rhombohedral MgHg₄S₂Se₃ (space group R3m, no. 160) by SevenNet-0 (machine-learned potential) → volume 28.4 Å³ per atom
monoclinic Rh₆SnPb (space group C2/m, no. 12), ordered C2/m structure by HSE06 hybrid DFT → theoretical band gap 0.00 eV
orthorhombic BaSr₃O₃ (space group Imm2, no. 44), +1% (001) biaxial strain by DFT (PBEsol) → theoretical smallest direct gap 0.231 eV
tetragonal Ca₅PdAg₄ (space group P4/mmm, no. 123), uniaxial strain ∥ [100]: +0.5% by r2SCAN meta-GGA → theoretical band gap 0.00 eV